Relaxed structures from a DFT study of Si on As's site at the Al core of the 30° Shockley partial in AlAs (F-43m)

They can include metastable forms and reference structures, such as a clean host or a free molecule. Learned potentials proposed many of the starting structures, and made any amorphous part.

The defect in the dipole's cell (Al288As287Si, charge +1), relaxed in r2SCAN:
576
Lattice="21.4726 -19.6914 0.9582 20.3661 19.6914 -0.876 0 0 16.0645" pbc="T T T"
As 12.512 9.418 -0.372
Al 14.847 10.236 -0.254
Al 28.769 10.234 -0.314
As 17.217 6.144 -0.2
As 24.183 6.137 -0.167
Al 19.54 6.957 -0.166
Al 26.489 6.963 -0.22
As 19.512 9.413 -0.186
As 26.462 9.414 -0.231
Al 21.831 10.228 -0.179
As 14.867 12.702 -0.233
As 21.833 12.686 -0.151
Al 17.2 13.52 -0.161
Al 24.146 13.502 -0.179
As 21.94 2.859 -0.083
Al 17.286 3.69 -0.131
Al 24.244 3.683 -0.104
As 17.256 15.983 -0.076
As 24.17 15.96 -0.107
Al 19.594 16.812 -0.053
Al 15.239 0.42 0.044
Al 22.073 0.404 0.036
As 12.994 -0.457 0.128
Al 13.015 -2.92 0.281
Al 26.909 -2.877 0.25
As 29.33 -6.968 0.393
As 31.679 -3.642 0.397
Al 10.743 -6.304 0.463
Al 31.658 -6.12 0.486
As 10.778 -3.894 0.469
As 8.402 -7.015 0.591
Al 6.101 -2.897 0.707
Al 34.036 -2.839 0.779
As 6.151 -0.425 0.845
Al 3.913 0.447 0.949
Si 34.263 -0.427 1.046
As 41.235 -0.413 1.053
Al 38.919 0.411 1.118
As 4.238 2.889 1.2
Al 6.597 3.687 1.27
As 6.653 6.147 1.373
Al 34.587 3.776 1.456
As 34.588 6.218 1.504
Al 32.258 0.665 1.582
Al 8.999 6.932 1.557
Al 11.345 10.258 1.615
As 11.441 2.822 1.666
As 32.254 3.06 1.683
As 13.707 6.141 1.713
Al 29.947 7.021 1.68
As 29.938 9.462 1.683
As 9.597 -0.611 1.755
Al 13.764 3.682 1.788
Al 27.685 3.713 1.849
As 27.654 6.164 1.784
Al 16.038 6.957 1.793
Al 23.022 6.953 1.843
As 16.021 9.416 1.763
As 22.991 9.409 1.826
Al 18.348 10.233 1.818
Al 25.304 10.224 1.789
As 18.363 12.693 1.844
As 25.297 12.679 1.813
As 18.46 2.864 1.9
As 25.401 2.863 1.911
Al 20.776 3.681 1.917
As 20.707 6.137 1.85
Al 20.685 13.513 1.865
As 20.738 15.973 1.941
Al 23.057 16.807 1.925
Al 25.53 0.408 2.041
As 16.31 -0.411 2.106
As 23.238 -0.423 2.055
As 30.159 -0.396 2.075
Al 11.787 0.407 2.056
Al 18.614 0.413 2.062
As 18.752 -16.815 2.196
Al 21.071 -15.984 2.16
As 21.142 -13.523 2.242
As 21.077 -3.689 2.187
Al 16.44 -2.867 2.213
Al 23.392 -2.877 2.196
Al 16.536 -12.675 2.301
Al 23.466 -12.705 2.253
As 16.531 -10.223 2.329
As 23.491 -10.242 2.283
Al 18.847 -9.413 2.284
Al 25.819 -9.43 2.33
As 18.821 -6.957 2.269
As 25.813 -6.966 2.305
Al 21.138 -6.146 2.254
As 14.141 -3.701 2.308
As 28.108 -3.68 2.294
Al 30.443 -2.855 2.345
Al 14.182 -6.159 2.35
Al 28.142 -6.149 2.378
Al 9.563 -3.012 2.394
As 30.494 -10.282 2.474
Al 11.894 -9.441 2.466
As 11.88 -6.996 2.496
As 32.836 -6.955 2.524
Al 7.239 -6.203 2.61
Al 35.176 -6.149 2.727
As 7.253 -3.753 2.664
Al 7.499 0.418 2.734
As 35.211 -3.687 2.804
Al 37.558 -2.867 2.891
As 2.839 -0.42 2.959
Al 0.548 0.423 3.005
As 37.69 -0.4 3.094
Al 35.356 0.456 3.13
As 7.819 2.827 3.264
As 35.656 2.904 3.447
Al 33.433 7 3.541
Al 10.189 3.593 3.608
As 10.181 6.076 3.594
As 12.513 9.415 3.646
Al 31.08 3.809 3.711
As 31.104 6.243 3.673
Al 12.511 6.939 3.699
Al 28.775 10.258 3.704
As 14.945 2.86 3.837
As 17.212 6.137 3.816
Al 26.495 6.967 3.804
As 19.514 9.414 3.829
As 26.469 9.422 3.788
Al 14.848 10.231 3.76
Al 21.834 10.232 3.837
As 14.871 12.695 3.776
Al 24.161 13.514 3.837
As 21.949 2.861 3.937
As 28.831 2.895 3.854
Al 17.277 3.679 3.89
Al 24.253 3.685 3.922
As 24.189 6.14 3.853
Al 19.537 6.954 3.851
As 21.844 12.693 3.864
Al 17.201 13.516 3.85
As 17.257 15.977 3.924
As 24.214 15.979 3.906
Al 28.94 0.448 4.022
Al 19.587 16.807 3.957
As 19.796 -0.416 4.068
As 26.672 -0.422 4.066
Al 15.088 0.413 4.081
Al 22.093 0.407 4.06
As 22.223 -16.808 4.158
Al 17.604 -15.977 4.218
Al 24.553 -15.98 4.172
As 17.607 -3.692 4.217
As 24.571 -3.696 4.225
Al 19.914 -2.871 4.188
As 12.75 -0.424 4.192
As 17.667 -13.515 4.295
As 24.626 -13.521 4.263
Al 19.985 -12.697 4.257
Al 26.959 -12.709 4.329
As 20 -10.237 4.289
As 26.992 -10.245 4.35
Al 22.321 -9.424 4.288
As 15.353 -6.97 4.342
As 22.304 -6.964 4.27
Al 24.627 -6.155 4.298
Al 17.662 -6.148 4.28
Al 12.958 -2.877 4.301
Al 26.891 -2.874 4.266
As 13.066 -10.25 4.44
Al 15.374 -9.422 4.351
As 29.338 -6.955 4.409
As 31.692 -3.607 4.411
Al 29.327 -9.432 4.456
Al 10.688 -6.14 4.488
Al 31.669 -6.096 4.498
As 10.645 -3.651 4.499
As 8.393 -6.984 4.608
Al 6.172 -2.897 4.718
Al 34.052 -2.808 4.812
As 6.431 -0.431 4.812
Al 4.088 0.416 4.934
As 41.208 -0.419 5.057
Al 38.914 0.42 5.093
As 34.195 -0.353 5.18
As 4.266 2.872 5.206
Al 6.614 3.678 5.268
As 6.662 6.143 5.377
Al 34.545 3.767 5.484
As 34.584 6.212 5.535
Al 9.004 6.935 5.566
Al 11.347 10.265 5.629
As 11.398 2.792 5.707
As 32.236 3.03 5.67
As 13.696 6.122 5.733
Al 29.944 7.03 5.695
As 29.935 9.469 5.697
Al 13.742 3.657 5.814
As 27.657 6.156 5.807
Al 16.031 6.947 5.809
As 16.019 9.409 5.778
As 22.99 9.408 5.842
Al 18.346 10.231 5.833
Al 25.303 10.222 5.805
As 25.292 12.675 5.835
As 18.465 2.864 5.914
As 25.413 2.863 5.938
Al 20.779 3.681 5.933
Al 27.708 3.699 5.886
As 20.709 6.137 5.866
Al 23.023 6.952 5.86
As 18.362 12.693 5.857
Al 20.686 13.515 5.877
As 20.739 15.976 5.949
Al 23.06 16.813 5.928
As 30.072 -0.43 5.997
As 16.328 -0.417 6.061
As 23.242 -0.421 6.09
Al 18.625 0.412 6.051
Al 25.538 0.407 6.076
As 18.747 -16.812 6.202
Al 21.065 -15.98 6.172
As 21.077 -3.689 6.211
Al 16.44 -2.872 6.213
Al 23.392 -2.876 6.217
As 21.138 -13.521 6.256
Al 16.53 -12.679 6.319
Al 23.461 -12.699 6.269
As 23.487 -10.24 6.299
Al 18.846 -9.415 6.303
Al 25.816 -9.431 6.347
As 18.821 -6.958 6.292
As 25.808 -6.97 6.32
Al 14.185 -6.163 6.349
Al 21.137 -6.147 6.274
As 14.141 -3.708 6.286
As 28.092 -3.694 6.305
Al 30.413 -2.842 6.343
Al 11.659 0.394 6.274
Al 32.214 0.668 6.312
As 16.531 -10.225 6.352
Al 11.893 -9.444 6.446
As 11.882 -7 6.441
Al 28.136 -6.155 6.392
As 30.497 -10.278 6.486
As 32.839 -6.946 6.536
Al 7.234 -6.214 6.643
Al 9.536 -3.007 6.632
Al 35.183 -6.156 6.73
As 7.231 -3.768 6.72
As 35.238 -3.691 6.803
Al 37.593 -2.881 6.903
As 2.858 -0.41 6.907
Al 0.557 0.424 6.977
Al 7.367 0.443 6.953
As 37.811 -0.425 7.103
Al 35.515 0.383 7.168
As 9.54 -0.601 7.254
As 7.781 2.862 7.3
As 35.668 2.861 7.441
Al 10.166 3.612 7.637
As 10.174 6.09 7.611
Al 33.427 7.036 7.554
Al 31.145 3.838 7.713
As 31.105 6.27 7.691
Al 12.508 6.944 7.714
As 12.513 9.419 7.659
Al 28.77 10.236 7.727
As 14.968 2.862 7.85
As 17.218 6.143 7.831
Al 26.494 6.961 7.819
As 19.512 9.414 7.845
As 26.463 9.413 7.806
Al 14.849 10.233 7.774
As 14.873 12.699 7.789
As 28.894 2.868 7.872
Al 17.287 3.69 7.902
Al 24.251 3.68 7.939
As 24.187 6.136 7.871
Al 19.54 6.957 7.866
Al 21.832 10.23 7.852
As 21.832 12.688 7.88
Al 17.207 13.515 7.869
Al 24.146 13.504 7.853
As 24.168 15.962 7.924
Al 29.002 0.393 8.045
As 21.945 2.859 7.957
As 17.269 15.977 7.95
Al 19.604 16.811 7.976
As 19.767 -0.411 8.092
As 26.704 -0.42 8.101
Al 15.24 0.42 8.077
Al 22.077 0.405 8.085
As 22.227 -16.808 8.163
Al 17.604 -15.986 8.227
Al 24.56 -15.982 8.176
As 17.592 -3.682 8.236
As 24.577 -3.695 8.243
Al 19.903 -2.866 8.206
As 12.995 -0.457 8.161
As 17.671 -13.523 8.308
As 24.629 -13.522 8.269
Al 19.987 -12.7 8.273
Al 26.965 -12.717 8.339
As 20.004 -10.24 8.305
Al 22.324 -9.424 8.305
As 22.309 -6.965 8.288
Al 24.631 -6.153 8.314
Al 17.654 -6.139 8.297
Al 13.015 -2.919 8.314
Al 26.897 -2.871 8.282
As 26.997 -10.248 8.363
Al 15.369 -9.409 8.366
As 15.34 -6.954 8.361
As 29.344 -6.951 8.422
As 31.704 -3.59 8.409
As 13.051 -10.207 8.458
Al 29.331 -9.431 8.472
Al 10.743 -6.302 8.496
Al 31.673 -6.085 8.51
As 10.778 -3.892 8.502
As 8.402 -7.013 8.627
Al 6.1 -2.897 8.739
Al 34.088 -2.859 8.816
As 6.148 -0.424 8.874
Al 32.291 0.674 8.914
Al 3.909 0.448 8.976
As 41.267 -0.415 9.079
Al 38.966 0.417 9.13
As 34.431 -0.444 9.209
As 4.237 2.89 9.23
Al 6.597 3.688 9.301
As 6.654 6.149 9.405
Al 34.581 3.775 9.467
As 34.599 6.218 9.528
Al 8.999 6.934 9.588
Al 11.345 10.262 9.644
As 11.44 2.822 9.698
As 32.297 3.003 9.686
As 13.706 6.14 9.744
Al 29.952 7.02 9.719
As 29.939 9.462 9.726
As 9.594 -0.61 9.786
Al 13.763 3.682 9.82
As 27.662 6.152 9.82
Al 16.038 6.956 9.824
As 16.022 9.415 9.793
Al 18.348 10.232 9.85
Al 25.303 10.226 9.821
As 25.296 12.681 9.846
As 18.459 2.866 9.934
Al 27.721 3.694 9.862
As 20.706 6.139 9.884
Al 23.021 6.955 9.876
As 22.99 9.411 9.859
As 18.363 12.692 9.877
Al 20.686 13.513 9.898
As 30.306 -0.356 10.047
As 25.424 2.862 9.951
Al 20.775 3.683 9.951
As 20.738 15.974 9.976
Al 23.058 16.808 9.959
As 16.31 -0.41 10.14
As 23.259 -0.418 10.106
Al 11.784 0.408 10.087
Al 18.614 0.414 10.099
Al 25.56 0.407 10.093
As 18.758 -16.811 10.216
Al 21.077 -15.981 10.185
As 21.081 -3.686 10.222
Al 16.44 -2.866 10.246
Al 23.397 -2.873 10.231
As 21.145 -13.52 10.271
Al 16.541 -12.674 10.327
Al 23.469 -12.702 10.283
As 23.495 -10.239 10.314
Al 18.85 -9.411 10.316
As 18.824 -6.955 10.302
As 25.821 -6.96 10.334
Al 21.141 -6.143 10.287
As 14.141 -3.7 10.341
As 28.127 -3.669 10.314
Al 30.454 -2.802 10.349
As 16.536 -10.222 10.36
Al 25.823 -9.425 10.36
Al 14.182 -6.158 10.383
Al 28.151 -6.137 10.404
Al 9.561 -3.01 10.427
As 30.495 -10.279 10.505
Al 11.893 -9.438 10.498
As 11.88 -6.993 10.529
As 32.838 -6.947 10.549
Al 7.238 -6.202 10.645
As 7.251 -3.751 10.698
Al 35.186 -6.173 10.753
As 35.242 -3.711 10.83
Al 7.495 0.418 10.765
Al 37.592 -2.882 10.926
As 2.846 -0.42 10.993
Al 0.558 0.426 11.041
As 37.821 -0.421 11.136
Al 35.551 0.459 11.182
As 7.817 2.827 11.296
As 35.688 2.91 11.455
Al 10.187 3.592 11.639
As 10.18 6.075 11.626
Al 33.441 7.002 11.558
Al 31.133 3.767 11.691
As 31.125 6.21 11.702
Al 12.51 6.939 11.729
As 12.512 9.414 11.675
Al 28.774 10.257 11.74
As 17.21 6.138 11.849
Al 26.496 6.966 11.827
As 26.469 9.421 11.819
Al 14.849 10.224 11.792
As 14.873 12.686 11.81
As 14.943 2.86 11.868
As 28.872 2.89 11.887
Al 17.274 3.681 11.921
Al 24.256 3.687 11.945
As 24.189 6.142 11.884
Al 19.534 6.956 11.883
As 19.512 9.415 11.863
Al 21.832 10.234 11.869
As 21.842 12.695 11.898
Al 17.203 13.51 11.887
Al 24.159 13.516 11.87
As 24.213 15.98 11.941
Al 29.074 0.447 12.013
As 21.951 2.863 11.968
As 17.26 15.971 11.972
Al 19.592 16.804 11.997
As 19.8 -0.414 12.103
As 26.775 -0.412 12.108
Al 15.084 0.413 12.113
Al 22.097 0.409 12.095
As 22.224 -16.805 12.188
Al 17.634 -15.97 12.246
Al 24.555 -15.979 12.203
Al 19.916 -2.869 12.221
As 12.747 -0.424 12.224
As 17.679 -13.509 12.323
As 24.627 -13.519 12.294
Al 19.995 -12.692 12.289
As 20.007 -10.232 12.321
Al 22.328 -9.417 12.319
As 22.313 -6.957 12.302
Al 17.664 -6.146 12.312
Al 24.638 -6.147 12.328
As 17.609 -3.691 12.25
As 24.59 -3.685 12.256
Al 12.957 -2.877 12.334
Al 26.916 -2.87 12.289
Al 26.961 -12.707 12.361
As 26.995 -10.241 12.381
Al 15.377 -9.422 12.38
As 15.354 -6.969 12.374
As 29.342 -6.951 12.437
As 31.694 -3.603 12.429
As 13.069 -10.25 12.469
Al 29.329 -9.43 12.488
Al 10.687 -6.139 12.521
Al 31.672 -6.098 12.529
As 10.643 -3.65 12.532
As 8.392 -6.984 12.643
Al 6.171 -2.895 12.752
Al 34.067 -2.89 12.834
As 6.431 -0.429 12.846
Al 4.087 0.416 12.971
As 34.37 -0.43 13.141
As 41.239 -0.424 13.104
Al 38.96 0.425 13.161
As 4.263 2.873 13.24
Al 6.612 3.677 13.301
As 6.661 6.141 13.41
Al 34.615 3.788 13.501
As 34.594 6.226 13.555
Al 9.002 6.933 13.598
As 11.396 2.792 13.739
As 32.293 3.033 13.725
Al 29.953 7.01 13.714
As 29.94 9.454 13.726
Al 11.345 10.258 13.66
Al 32.336 0.644 13.751
Al 13.74 3.657 13.847
As 13.694 6.122 13.765
As 27.659 6.158 13.832
Al 16.029 6.948 13.843
As 16.016 9.41 13.814
Al 25.301 10.222 13.835
As 18.462 2.865 13.944
Al 27.702 3.706 13.887
As 20.706 6.139 13.897
Al 23.02 6.955 13.889
As 22.988 9.409 13.873
Al 18.345 10.23 13.867
As 18.361 12.692 13.896
As 25.291 12.675 13.866
Al 20.685 13.514 13.913
As 25.414 2.862 13.961
Al 20.776 3.684 13.96
As 20.739 15.975 13.99
Al 23.059 16.813 13.964
As 16.325 -0.417 14.092
As 23.268 -0.416 14.116
As 30.213 -0.408 14.12
Al 18.62 0.413 14.08
Al 25.573 0.409 14.09
As 18.762 -16.805 14.24
Al 21.079 -15.975 14.208
As 21.085 -3.685 14.242
Al 16.438 -2.872 14.244
Al 23.402 -2.872 14.246
As 21.144 -13.515 14.29
Al 16.545 -12.672 14.349
Al 23.466 -12.694 14.301
As 23.493 -10.234 14.331
Al 18.851 -9.41 14.335
As 18.825 -6.954 14.323
Al 21.143 -6.142 14.305
As 14.14 -3.709 14.318
As 28.116 -3.678 14.335
Al 11.658 0.394 14.306
As 16.535 -10.22 14.382
Al 25.821 -9.425 14.379
As 25.817 -6.961 14.352
Al 14.185 -6.165 14.381
Al 28.147 -6.148 14.424
Al 30.457 -2.876 14.4
As 30.494 -10.281 14.518
Al 11.894 -9.447 14.475
As 11.882 -7.003 14.472
As 32.835 -6.955 14.569
Al 7.232 -6.212 14.675
Al 9.535 -3.007 14.665
Al 35.181 -6.171 14.765
As 7.23 -3.766 14.753
As 35.225 -3.716 14.851
Al 37.573 -2.883 14.942
As 2.861 -0.411 14.949
Al 0.56 0.422 15.031
Al 7.368 0.443 14.987
As 37.786 -0.42 15.134
Al 35.506 0.452 15.235
As 9.541 -0.602 15.288
As 7.78 2.862 15.332
As 35.695 2.912 15.478
As 10.173 6.089 15.644
Al 33.436 7.03 15.584
Al 10.165 3.611 15.669
Al 31.098 3.813 15.748
As 31.115 6.244 15.716
Al 12.507 6.943 15.747
As 14.967 2.862 15.882
As 28.851 2.896 15.904
As 19.765 -0.412 16.116
As 26.727 -0.421 16.124
Al 29.001 0.452 16.097
As 22.228 -16.809 16.203
Al 24.56 -15.983 16.212
Al 19.903 -2.866 16.235
Al 17.634 -15.964 16.268
As 17.68 -13.506 16.344
As 24.627 -13.524 16.303
Al 19.995 -12.69 16.308
As 20.008 -10.232 16.338
Al 22.328 -9.419 16.338
As 22.313 -6.96 16.319
Al 17.653 -6.141 16.328
Al 24.636 -6.15 16.346
As 17.592 -3.683 16.266
As 24.585 -3.69 16.273
Al 26.963 -12.722 16.372
As 26.991 -10.255 16.396
Al 15.368 -9.411 16.398
As 15.339 -6.957 16.392
As 13.05 -10.213 16.487
Al 29.324 -9.443 16.505
